| formula | symmetry | system | functional | remark | result |
|---|---|---|---|---|---|
| Y2SiO5 | P21/c | silicon self-interstitial | HSE06 | - | (-3/-4) CTL above the VBM 5.93 eV; (-3/-4) CTL below the CBM 0.58 eV |
| anhydrite (CaSO4) | - | interstitial copper | r2SCAN with HSE06 band edges | further charges may be stable | (+2/+1) CTL above the VBM 1.53 eV; (+2/+1) CTL below the CBM 6.56 eV; (+1/-1) CTL above the VBM 5.48 eV; (+1/-1) CTL below the CBM 2.61 eV |
| In6WO12(11-20) surface | R-3 | In-terminated, with O, O, In and O beneath | r²SCAN | - | outward displacement of the outermost In atoms relative to the slab centre -0.53 angstrom |
| ZnSiAsP | I212121 | substitutional neodymium impurity at the zinc site | r2SCAN with HSE06 band edges | 4f levels left out | (+1/0) CTL above the VBM 1.61 eV; (+1/0) CTL below the CBM 0.21 eV; (0/-1) CTL above the VBM 1.67 eV; (0/-1) CTL below the CBM 0.15 eV |
| CaCu2S2 | P-3m1 | vacancy on the copper sublattice, under the most favorable growth conditions for the defect | r2SCAN with HSE06 band edges | - | formation energy (EF = Eg/2) -0.34 eV |
| ordered Sr0.5Ca0.5F2(01-15) surface | R-3m | F-terminated, with Sr beneath, from the bulk band edges | HSE06 | - | electron affinity χ -0.47 eV |
| Ba0.25Ca0.75MoO4 | I41/a | chemically disordered alloy | r²SCAN | - | mixing energy 19.9 meV per atom; interaction parameter Ω 0.637 eV per shared site; ρ 4.47 g/cm³; excess volume relative to Vegard's law 0.2 % |
| Ba8Rh2O | C2/m | - | r2SCAN+rVV10 | - | net magnetisation M of the isolated layer 0.55 μB per formula unit; geometric thickness of one layer (without vdW radii) 3.38 angstrom; bulk layer spacing d 7.34 angstrom; closest atomic contact between neighboring layers 4.62 angstrom |
| KAgHfTe2Se | P21/m | substitutional barium impurity at the potassium site, under the most favorable growth conditions for the defect | r2SCAN+rVV10 with HSE06 band edges | - | formation energy at the VBM for charge state +1 0.15 eV; formation energy at the VBM for charge state 0 0.73 eV |
| Li3NbO4 | P2/c | niobium-on-lithium antisite defect, crystallographic site 2e, x/a = 0, y/b = 0.09, z/c = 0.25 | HSE06 | - | (+1/0) CTL above the VBM 3.97 eV; (+1/0) CTL below the CBM 1.51 eV; (0/-1) CTL above the VBM 4.35 eV; (0/-1) CTL below the CBM 1.13 eV; (-1/-2) CTL above the VBM 4.75 eV; (-1/-2) CTL below the CBM 0.73 eV |
| LiSCN(111) surface | Pnma | terminated by half a plane of N, with C beneath | r²SCAN | - | specific surface energy 0.18 J m⁻² |
| tetragonal LaOF | P4/nmm | Hf on La's site, in the growth that favours it most | r2SCAN with HSE06 band edges | - | formation energy at the VBM for charge state +1 -3.11 eV; formation energy at the VBM for charge state 0 1.63 eV; formation energy at the VBM for charge state -1 6.50 eV |
| Sr3MnSi2O8(01-11) surface | P-3m1 | terminated by half a plane of Sr, with O beneath | r2SCAN+U | - | occupied surface-state energy referenced to the valence band top 0.14 eV; average surface stress (fxx + fyy)/2 (positive in tension) 0.2 N/m |
| BaCuScS3 | Cmcm | (130) surface, ending in Cu over Ba, from the bulk band edges | HSE06 | - | ionization potential (IP) 4.40 eV |
| TlBF4(001) surface | Pnma | F-terminated, with F and Tl beneath | r²SCAN | - | average surface stress (fxx + fyy)/2 (positive in tension) 0.2 N/m |
| CsCuS4(010) surface | P212121 | S-terminated, with CuS beneath, from the bulk band edges | HSE06 | - | ionization potential (IP) 5.55 eV |